Simulation summary

WOs3Ir3 [P63/m, No. 176] by DFT-r2SCAN -> shear modulus μ 239 GPa, Young's modulus 596 GPa
LiMg6GaTe8 [F-43m, No. 216] by r2SCAN+rVV10 -> shear modulus μ 13 GPa, Young's modulus 35 GPa
Sc8C3O5 [P4132, No. 213] by DFT-r2SCAN -> shear modulus μ 133 GPa, Young's modulus 319 GPa
Ca5Y4Ge10 [Pm, No. 6] by DFT-r2SCAN -> shear modulus μ 45 GPa, Young's modulus 108 GPa
MoPt2-type WPt2 by DFT-PBEsol -> shear modulus μ 157 GPa, Young's modulus 405 GPa
TaMo2B2 [P4/mbm, No. 127] by DFT (LDA) -> shear modulus μ 186 GPa, Young's modulus 467 GPa
SrRuO4 [I41/amd, No. 141] by DFT-r2SCAN -> shear modulus μ 18 GPa, Young's modulus 50 GPa
silver gallium oxide (AgGaO2) [Pna21, No. 33] by DFT-r2SCAN -> shear modulus μ 16 GPa, Young's modulus 46 GPa
Ti4PbC3 [R-3m] by DFT-r2SCAN -> shear modulus μ 98 GPa, Young's modulus 247 GPa
CaTi4Sn3O12 [P-1, No. 2] by DFT-PBEsol -> shear modulus μ 34 GPa, Young's modulus 83 GPa
ZrRe24Ga4 [I-43m] by DFT-r2SCAN -> shear modulus μ 82 GPa, Young's modulus 226 GPa
Mn2Pt6B [Fm-3m, No. 225] by DFT-r2SCAN -> shear modulus μ 58 GPa, Young's modulus 159 GPa
ScPt5Ga2 [Pbam, No. 55] by DFT-r2SCAN -> shear modulus μ 61 GPa, Young's modulus 164 GPa
PbTiSnO6 [Pca21, No. 29] by r2SCAN+rVV10 -> shear modulus μ 76 GPa, Young's modulus 200 GPa
InHf3N2 [P63/mmc, No. 194] by DFT-r2SCAN -> shear modulus μ 117 GPa, Young's modulus 290 GPa
Mg3CTe [Pm-3m, No. 221] by r2SCAN+rVV10 -> shear modulus μ 60 GPa, Young's modulus 142 GPa